First-principles data

Ca3LaRhO6 (space group R-3c), evaluated at temperature T = 300 K by r2SCAN → κph 2.1 W m⁻¹ K⁻¹, phonon thermal conductivity of the isotopically pure crystal 2.1 W m⁻¹ K⁻¹, κL at 100 nm grain size 1.9 W m⁻¹ K⁻¹, phononic thermal diffusivity 0.79 mm²/s, constant-volume heat capacity 2.61 MJ/(m³ K), anharmonic phonon line width in % of frequency (heat-capacity-weighted average) 3.9
GdBi2O4I (space group P4/mmm), evaluated at temperature T = 600 K by r2SCAN → κph ∥ a 3.7 W m⁻¹ K⁻¹, lattice thermal conductivity along the b axis 3.7 W m⁻¹ K⁻¹, κL along c 0.72 W m⁻¹ K⁻¹